DFT results

Task: estimate the r²SCAN molecular dynamics result for one impact of a neutral 25 eV H atom on clean (100) surface of silicon with buckled dimers in a p(2×2) arrangement (incident at 90° to the surface plane, undeflected path 1.79 and 0.84 Å from Si atoms at the top and 1.4 Å below it, respectively, target temperature 0 K, depth increasing inward from the highest host atom) (remark: the pseudopotentials make the closest collision's repulsion too low; one trajectory, not a mean).
Answer: depth z of the projectile 0.1 fs into the simulation -2.51 Å, depth z of the projectile 1 fs into the simulation -1.88 Å, depth z of the projectile 1.9 fs into the simulation -1.25 Å, depth z of the projectile 2.8 fs into the simulation -0.62 Å, depth z of the projectile 3.7 fs into the simulation 0.01 Å and depth z of the projectile 4.6 fs into the simulation 0.64 Å

Q: What does r²SCAN molecular dynamics give for one impact of a neutral 50 eV Ar atom on Mo(110), with half a layer of O in threefold hollows (2×1) (incident along the normal, aimed at a point 0.1 Å from the highest Mo atom, on a line that passes 1.77 Å from O 1.1 Å above the top and 1.78 Å from O 1.1 Å above the top, slab at 0 K, depths below the host's highest atom, negative above it) (remark: one trajectory, not a mean)?
A: The depth z of the projectile 0.8 fs into the simulation is -4.19 Å, the depth z of the projectile 5 fs into the simulation is -3.54 Å, the depth z of the projectile 9.2 fs into the simulation is -2.89 Å, the depth z of the projectile 13.5 fs into the simulation is -2.24 Å, the depth z of the projectile 18 fs into the simulation is -1.60 Å and the depth z of the projectile 21.3 fs into the simulation is -1.28 Å.

Q: What does r²SCAN molecular dynamics give for one impact of a neutral 25 eV He atom on NH$_{2}$- and NH-terminated a-Si$_{3}$N$_{4}$ (rearranged structure) (incident normal to the surface, aimed at a point 0.1 Å from the highest Si atom, on a line 0.60 Å from H 0.7 Å above the top and 0.66 Å from N at the top, slab at 0 K, depths below the host's highest atom, with negative values above it) (remark: one trajectory, not a mean; a learned potential made the glass)?
A: The depth z of the projectile 10.8 fs into the simulation is -0.43 Å, the depth z of the projectile 13.3 fs into the simulation is -0.14 Å, the depth z of the projectile 23.3 fs into the simulation is 0.04 Å, the depth z of the projectile 32.9 fs into the simulation is -0.29 Å, the depth z of the projectile 44.9 fs into the simulation is -0.75 Å and the depth z of the projectile 54.5 fs into the simulation is -1.15 Å.

Task: estimate the r²SCAN molecular dynamics result for one impact of a neutral 50 eV Xe atom on fluorinated monoclinic HfO2(-111), with 18.3 F per nm² (incident along the normal, on a line that passes 1.14 Å from F 1.0 Å above the top and 1.30 Å from Hf 0.5 Å below the top, slab at 0 K, depths below the host's highest atom, negative above it) (remark: one trajectory, not a mean).
Answer: depth z of the projectile 1.3 fs into the simulation -4.37 Å, depth z of the projectile 8.9 fs into the simulation -3.72 Å, depth z of the projectile 16.5 fs into the simulation -3.07 Å, depth z of the projectile 24.3 fs into the simulation -2.42 Å, depth z of the projectile 32.6 fs into the simulation -1.78 Å and depth z of the projectile 41.6 fs into the simulation -1.15 Å

Q: What does r²SCAN molecular dynamics give for one impact of a neutral 25 eV F atom on freestanding graphene (incident along the normal, aimed at a point 0.1 Å from the highest C atom, on a line that passes 0.10 Å from C at the top and 1.36 Å from C at the top, slab at 0 K, depths below the host's highest atom, negative above it) (remark: one trajectory, not a mean)?
A: The depth z of the projectile 63.1 fs into the simulation is -1.78 Å.

Task: estimate the r²SCAN molecular dynamics result for one impact of a neutral 50 eV Ar atom on unpassivated a-Al$_{2}$O$_{3}$ (perpendicular impact aimed 0.1 Å from the highest Al atom, trajectory 0.10 Å from an Al lying 0.5 Å below the top and 1.69 Å from an O at the top, slab temperature 0 K, depth increasing into the slab from zero at the host's highest atom, negative above it) (remark: one trajectory, not a mean; a learned potential made the glass).
Answer: depth z of the projectile 39.1 fs into the simulation -0.42 Å, depth z of the projectile 65.2 fs into the simulation -0.68 Å, depth z of the projectile 89.1 fs into the simulation -0.99 Å, depth z of the projectile 113.2 fs into the simulation -1.34 Å and depth z of the projectile 136.3 fs into the simulation -1.69 Å

Q: What does r²SCAN molecular dynamics give for one impact of a neutral 15 eV Ar atom on monolayer of WS2 (incident along the normal, aimed at a point 0.1 Å from the highest W atom, on a line that passes 1.77 Å from S at the top and 1.80 Å from S at the top, slab at 0 K, depths below the host's highest atom, negative above it) (remark: one trajectory, not a mean)?
A: The depth z of the projectile 74.4 fs into the simulation is -1.31 Å, the depth z of the projectile 90.5 fs into the simulation is -1.98 Å, the depth z of the projectile 103.9 fs into the simulation is -2.63 Å and the depth z of the projectile 116.7 fs into the simulation is -3.28 Å.

Q: What does r²SCAN molecular dynamics give for one impact of a neutral 75 eV Ar atom on bare W(110) slab (θ$_{i}$ = 0° from the normal, aim point 0.1 Å off the center of the widest top-layer gap, impact parameter b = 1.57 Å (top W) and 1.73 Å (top W), T$_{slab}$ = 0 K, depth = 0 at the topmost host atom, positive downward) (remark: one trajectory, not a mean)?
A: The depth z of the projectile 22.2 fs into the simulation is -0.09 Å, the depth z of the projectile 26.7 fs into the simulation is 0.55 Å, the depth z of the projectile 31.5 fs into the simulation is 1.05 Å, the depth z of the projectile 74.8 fs into the simulation is 1.29 Å, the depth z of the projectile 183.5 fs into the simulation is 0.52 Å and the depth z of the projectile 248.4 fs into the simulation is -1.31 Å.

Task: estimate the r²SCAN molecular dynamics result for one impact of a neutral 50 eV Ar atom on self-supported h-BN sheet one atomic layer thick (incident at 75° from the normal, on a line that passes 1.75 Å from N at the top and 1.78 Å from B at the top, slab at 0 K, depths below the host's highest atom, negative above it) (remark: one trajectory, not a mean).
Answer: depth z of the projectile 0.8 fs into the simulation -3.39 Å, depth z of the projectile 5 fs into the simulation -3.22 Å, depth z of the projectile 9.2 fs into the simulation -3.05 Å, depth z of the projectile 13.4 fs into the simulation -2.89 Å, depth z of the projectile 17.6 fs into the simulation -2.72 Å and depth z of the projectile 21.8 fs into the simulation -2.56 Å